Crystal & Symmetry & Case & Theory & Formation energy [eV] \\
\hline
CuAl7 & Fm-3m, #225 & neutral Cu antisite on the Al site (CuAl) (next to 10 Al and 2 Cu), 64-atom supercell, Al-rich conditions & MACE-MPA-0 (machine-learned potential) & -0.11 \\
Tl2Cu2HfSe4 & C2/m, #12 & neutral Cu vacancy (VCu), 27-atom cell, μi = μi(pure element) & SevenNet-0 (machine-learned potential) & 0.24 \\